LAK on r2SCAN geometries predicts that an O atom (neighbours Ga at 1.81 Å (which has 3 O), In at 2.16 Å (5 O), In at 2.18 Å (6 O); 3.17 Å from the defect) at an O vacancy (charge +1; the missing O was bonded to 3 In and 1 Ga; nearest metals In at 1.8 Å, Ga at 2.0 Å, In at 2.5 Å, In at 2.6 Å and Zn at 3.2 Å) in underdense amorphous InGaZnO4 of density 5.53 g/cm³ (remark: not checked against measurements; a learned potential made the glass; this form is never the stable one in HSE06) has a one-third of the trace of the ¹⁷O hyperfine tensor of -34.1 MHz, a ¹⁷O hyperfine tensor eigenvalue closest to zero of -22.7 MHz, a ¹⁷O hyperfine principal value (intermediate in magnitude) of -23.0 MHz and a ¹⁷O hyperfine principal value (largest in magnitude) of -56.5 MHz.